* N diffusion along the Σ13 (320)[001] symmetric tilt grain boundary in fcc Cu: PBEsol (remark: the same calculation in r2SCAN missed its lab check) energy change on segregation from the lowest-energy site in bulk Cu (negative if energetically favourable) -0.79 eV